Calculated properties

## Se4 V1 Zn2 in I-4, (001)-plane biaxial strain: +2.4%
r2SCAN meta-GGA results
volume per atom: 25 Å^3/atom

## Cs2NaCoC6N6 in Fm-3m
r2SCAN meta-GGA results
volume per atom: 20 Å^3/atom

## As1 Ge1 Ru2 Sr1 in Cm
rSCAN results
remark: doubtful: it includes the strain energy of another functional's geometry
formation energy from the elements: -0.7 eV per atom

## Eu2BiSb2 in Immm
r2SCAN meta-GGA results
remark: doubtful: it includes the strain energy of another functional's geometry
formation energy from the elements: -0.9 eV per atom

## Au4 Cd3 Nb1 in P4/mmm
r2SCAN meta-GGA results
formation energy from the elements: -0.2 eV per atom

## S8 Ta1 Ti1 Zr2 in P-3m1
r²SCAN+rVV10 results
density of states within about 0.4 eV of the Fermi energy: 0.306 states/eV per atom

## Co2 Mn2 Ti1 Zr1 in Pc
DFT (PBEsol) results
density of states within about 0.4 eV of the Fermi energy: 1.302 states/eV per atom
spin polarization near the Fermi level: -2.04 %
largest atomic spin magnetic moment: 0.748 Bohr magnetons
energy relative to the ordered P-4m2 structure: -6.364 meV atom⁻¹

## TaSiC2 in P3m1
PET-MAD-S 1.6 (machine-learned potential) results
volume per atom: 12 Å^3/atom